Simulation summary

DFT-PBEsol gives nickel on the ruthenium site (Ni_Ru) in Ru3Ir [P63/mmc, no. 194] (1/18 substitution) a mean density of states in a window of roughly ±0.4 eV centred on EF of 0.879 states/eV per atom.

DFT-r2SCAN predicts that TaMoSe3Te [Pmm2, no. 25] has a mean density of states in a window of roughly ±0.4 eV centred on EF of 0.570 states/eV per atom.

DFT-HSE06 predicts that a neutral aluminum vacancy (V_Al) (4-fold site) in Sr2AuZn4Al3 [P-4m2, no. 115] (40 atoms/cell) has a mean density of states in a window of roughly ±0.4 eV centred on EF of 0.380 states/eV per atom.

r2SCAN+D3(BJ) predicts that As3S2 [C2/m, no. 12] (remark: doubtful: the cells may differ in a second way, such as a distortion that only some of them made, so their differences needn't come from the stated change) has a mean density of states in a window of roughly ±0.4 eV centred on EF of 0.444 states/eV per atom.

DFT-PBEsol predicts that neutral interstitial titanium (Ti_i) in Ti6FeIn2 [P-62m, no. 189] (27 atoms/cell) has a mean density of states in a window of roughly ±0.4 eV centred on EF of 1.156 states/eV per atom.

r2SCAN+D3(BJ) predicts that a neutral germanium vacancy (V_Ge) (site 3 of 3) in ScGe3 [Cmcm, no. 63] (32 atoms/cell) has a mean density of states in a window of roughly ±0.4 eV centred on EF of 0.352 states/eV per atom.

DFT-r2SCAN gives Ge substituting for V in VCo3 [Pm-3m] (1 in 8) a mean density of states in a window of roughly ±0.4 eV centred on EF of 0.828 states/eV per atom.

SCAN+rVV10 predicts that a neutral iridium-on-germanium antisite (Ir_Ge) (site 3 of 3) in Ir5Ge7 [I4mm, no. 107] (36 atoms/cell) has a mean density of states in a window of roughly ±0.4 eV centred on EF of 0.375 states/eV per atom.

DFT-r2SCAN gives La4SnPb3O4 [I4mm] (remark: doubtful) a mean density of states in a window of roughly ±0.4 eV centred on EF of 0.240 states/eV per atom.

DFT-PBEsol predicts that a neutral interstitial hydrogen atom (H_i) in Sc3Si5 [P1, no. 1] (32 atoms/cell) has a mean density of states in a window of roughly ±0.4 eV centred on EF of 0.281 states/eV per atom.

mTASK predicts that Ga substituting for Zn (next to 4 Al, 4 Hf and 4 Zn) in Hf2Zn3Al3 [Pmmm] (1 in 12) has a mean density of states in a window of roughly ±0.4 eV centred on EF of 0.243 states/eV per atom.

DFT-PBEsol gives Ti3WMo2B4 [Amm2, no. 38] a mean density of states in a window of roughly ±0.4 eV centred on EF of 0.374 states/eV per atom.

DFT-HSE06 predicts that titanium on the zirconium site (Ti_Zr) in ZrNbAl4 [F-43m, no. 216] (1/4 substitution) has a mean density of states in a window of roughly ±0.4 eV centred on EF of 0.344 states/eV per atom.

DFT-r2SCAN predicts that a neutral Pd vacancy (next to 6 Pd and 6 Pt) in Pt2Pd5 [C2/m] (28-atom cell) has a mean density of states in a window of roughly ±0.4 eV centred on EF of 1.541 states/eV per atom.

DFT-HSE06 gives a neutral yttrium-on-aluminum antisite (Y_Al) in YCu3Al2 [Cmcm, no. 63] (24 atoms/cell) a mean density of states in a window of roughly ±0.4 eV centred on EF of 0.345 states/eV per atom.

EV93 gives ZrAuIn [P63mc, no. 186] a mean density of states in a window of roughly ±0.4 eV centred on EF of 0.360 states/eV per atom.